Computed values

compound; symmetry; case; functional; remark; energy above its best site in the terrace's middle [eV]
Cu; Fm-3m; adsorbed atomic H on the (100) surface, unreconstructed, with the step along [011], on the vicinal (9 -1 1) surface with terraces 11.4 Å wide, one H per 7.6 Å of step, with H in the terrace's middle, bonded to 2 Cu of the terrace; DFT (PBEsol); "not checked against measurements; on a coarse k-mesh; may be a saddle"; 0.17